YPS₄ [P-1]
functional: r2SCAN+rVV10
elastic constant (C44): 7.3 GPa
elastic constant (C55): 11.5 GPa
elastic constant (C66): 13.0 GPa
elastic constant (C14): 2.5 GPa
elastic constant (C15): -4.7 GPa
elastic constant (C16): -11.7 GPa

Na₃DyCl₆ [P2₁/c]
functional: r2SCAN+rVV10
elastic constant (C46): 0.0 GPa

Ba₂MgAs₂ [Cmc2₁]
functional: r2SCAN+rVV10
elastic constant (C44): 20.7 GPa
elastic constant (C55): 30.8 GPa
elastic constant (C66): 29.0 GPa

Sc₃CoSn [P6₃/mmc]
functional: r2SCAN meta-GGA
elastic constant (C11): 121 GPa
elastic constant (C12): 36.3 GPa
elastic constant (C13): 44.6 GPa
elastic constant (C33): 149 GPa
elastic constant (C44): 49.9 GPa

Y₃AlS₆ [Cmc2₁]
functional: r2SCAN meta-GGA
elastic constant (C44): 25.3 GPa
elastic constant (C55): 27.1 GPa
elastic constant (C66): 24.8 GPa

AgAuIn [I4mm]
functional: r2SCAN meta-GGA
elastic constant (C11): 87.7 GPa
elastic constant (C12): 81.8 GPa
elastic constant (C13): 83.8 GPa
elastic constant (C33): 175 GPa
elastic constant (C44): 26.4 GPa
elastic constant (C66): 10.9 GPa

Ba₃InBi₃ [Cmce]
functional: r2SCAN+rVV10
elastic constant (C11): 54.7 GPa
elastic constant (C12): 18.4 GPa
elastic constant (C13): 14.2 GPa
elastic constant (C22): 54.3 GPa
elastic constant (C23): 18.1 GPa
elastic constant (C33): 62.1 GPa

AgS2O7 [P-1]
functional: r2SCAN meta-GGA
elastic constant (C45): -8.9 GPa
elastic constant (C46): -7.0 GPa
elastic constant (C56): 7.0 GPa

C₁₀H₂₀CaN₂O₈S₂ [P-1]
functional: r2SCAN+rVV10
elastic constant (C44): 22.2 GPa
elastic constant (C55): 22.1 GPa
elastic constant (C66): 12.8 GPa
elastic constant (C14): -1.7 GPa
elastic constant (C15): -7.2 GPa
elastic constant (C16): -2.7 GPa

Ca₂NiTaO₆ [P2₁/m]
functional: r2SCAN+U
elastic constant (C11): 255 GPa
elastic constant (C12): 110 GPa
elastic constant (C13): 103 GPa
elastic constant (C22): 302 GPa
elastic constant (C23): 108 GPa
elastic constant (C33): 254 GPa

BiAlF₆ [R-3]
functional: r2SCAN meta-GGA
elastic constant (C15): -17.6 GPa

YHf₂Zr₃N₆ [C2/m]
functional: r2SCAN meta-GGA
elastic constant (C11): 513 GPa
elastic constant (C12): 116 GPa
elastic constant (C13): 120 GPa
elastic constant (C22): 452 GPa
elastic constant (C23): 186 GPa
elastic constant (C33): 437 GPa

Bi₂O₂S [Pnnm]
functional: r2SCAN meta-GGA
elastic constant (C44): 15.8 GPa
elastic constant (C55): 33.0 GPa
elastic constant (C66): 31.3 GPa

Sc₂Hf₃Zr₂ [C2/m]
functional: r2SCAN meta-GGA
elastic constant (C46): 3.2 GPa

CuAuSeS₃ [P2₁/m]
functional: r2SCAN meta-GGA
elastic constant (C44): 29.0 GPa
elastic constant (C55): 28.2 GPa
elastic constant (C66): 27.2 GPa
elastic constant (C15): 2.9 GPa
elastic constant (C25): 2.8 GPa
elastic constant (C35): 19.9 GPa

YMg₄Zn [Pmma]
functional: r2SCAN meta-GGA
elastic constant (C44): 37.6 GPa
elastic constant (C55): 27.4 GPa
elastic constant (C66): 56.9 GPa